Calculated properties

According to HSE06, tetragonal Bi3In3Pd [No. 107] (remark: doubtful) has a density of states within about 0.2 eV of the Fermi energy of 0.409 states/eV per atom. At the r2SCAN+rVV10 level, Sn3Ge12Si [R3m] (+1.6% biaxial strain in the (0001) plane) shows a mean in-plane stress (negative in compression) of 2.257 GPa.